Calculated properties

formula, system, functional, remark, result
Al(CH3)Cl2(ads) on Ru(0001), -, rev-vdW-DF2, "a bond is so stretched that an adsorbate may be little more than its pieces; some starts fell apart, so it may be short-lived", shortest bond from adsorbate Al to surface Ru 2.46 Å; shortest bond from adsorbate Cl to surface Ru 2.44 Å; Al-C bond length within the adsorbate 1.95 Å; C-H bond length within the adsorbate 1.10 Å
a-Al2O3 slab with 7.2 surface OH per nm², "reaction Mo(cht)(CO)3 → Mo(cht)(CO)2* + CO (Mo(cht)(CO)3 = tricarbonyl(cycloheptatriene)molybdenum) at a full inhibitor layer of acetic acid (bound by AcOH + OH* → C2H3O2* + H2O; 5.4 per nm²), 1.11 nm² cell, gas at 10 Pa", transition-state theory on r2SCAN+rVV10, "not checked against measurements; a surface atom is drawn up, over an unknown barrier; from a constrained structure, not a true saddle; one patch of a glass that a learned potential made; the reference layer relaxed to a lower form; the slab has a lower form; with estimated vibrations", log10 of the prefactor of the reaction from the adsorbed state in s⁻¹ (250 °C) 11.8; log10 of the rate constant of the reaction from the adsorbed state in s⁻¹ (250 °C) -23.8
gas-phase ligand exchange Rh(acac)3 + BH3 → RhH(acac)2 + BH2OC(CH3)(CHC(CH3)(O)), acac: acetylacetonate, PW6B95-D3(BJ)//ωB97X-D3(BJ), not checked against measurements, "transition-state enthalpy at 298 K (relative to the separated reactants, singlet path, step 2 of 2) -30.3 kJ/mol"
zircon-type hafnium orthosilicate, "complex formed by a missing oxygen atom and nitrogen substituting for oxygen, charge 0, spin 1/2, about Cs symmetry, nucleus: N with 1 Si at 1.63 Å and 2 Hf at 2.11 Å, part of the defect, 1.63 Å from the atom with the most spin", r2SCAN on HSE06 geometries, this charge is never the stable one; in a test radical the isotropic part was over 25% off the all-electron value, isotropic ¹⁴N hyperfine coupling a 19.6 MHz; axial ¹⁴N hyperfine coupling b (A∥ = a + 2b) 6.70 MHz